{"formula": "hexagonal Pd2Ge", "sg": "P-62m, no. 189", "xc": "DFT-PBEsol", "DOS within ~0.2 eV of E_F [states/eV per atom]": 0.226}
{"formula": "CaPb2Te3", "sg": "Immm, no. 71", "case": "uniaxial strain ∥ [010]: -0.5%", "xc": "DFT-r2SCAN", "largest Ca–ligand distance in the first coordination shell [Å]": 3.230, "mean lateral strain ε_lat [%]": 0.037}
{"formula": "LiCuAg3Zn4", "sg": "Imm2", "case": "+1% biaxial strain in the (010) plane", "xc": "DFT-r2SCAN", "largest Li–ligand distance in the first coordination shell [Å]": 2.833, "ε_zz (z normal to the (010) plane) [%]": -0.768}
{"formula": "Pt3Hg5", "sg": "Cmmm, no. 65", "xc": "r²SCAN-L", "calculated E_g [eV]": 0.00}
{"formula": "YRuZn4", "sg": "F-43m, no. 216", "xc": "PET-OMAD-S (machine-learned potential)", "V/N [Å³/atom]": 15.0}
{"formula": "Pb3C", "sg": "Cmme, no. 67", "xc": "DFT-PBEsol", "heat of formation [eV atom⁻¹]": 0.92}
{"formula": "Hf6ZnBi2", "sg": "P-62m, no. 189", "xc": "SevenNet-l3i5 (machine-learned potential)", "heat of formation [eV atom⁻¹]": -0.16}
{"formula": "Pb2Al2O5", "sg": "Immm, no. 71", "xc": "DFT-r2SCAN", "unit-cell edge length a [Å]": 3.973, "cell length b [Å]": 6.085, "c [Å]": 15.27, "ρ [g/cc]": 4.931, "avg. NN distance r_NN [Å]": 1.866, "measured": "Pb2Al2O5 (cubic): density 6650 kg/m³"}